compound & space group & system & method & remark & result & lab value \\
\hline
InAu (110) & P4/mmm & 5.3 Å thick layer & PBE+rVV10L & doubtful: it includes the strain energy of another functional's geometry & E_surf 0.60 J/m2 & - \\
MgNSe3 & R-3 & sheet, 1 layer & PBE+D3(BJ) & - & ionisation energy 5.43 eV & - \\
alpha-quartz SiO2 & P3221 & (0001) surface, 7.3 Å film & PBE & - & ionisation energy 8.40 eV & SiO2 (amorphous): ionisation energy 9.4 eV \\
Ti₂ZrHfO₈ & P1 & - & PBEsol & - & average nearest-neighbor distance ⟨dNN⟩ 1.913 Å; mean bond length at the Zr site for 7-fold coordination 2.139 Å & - \\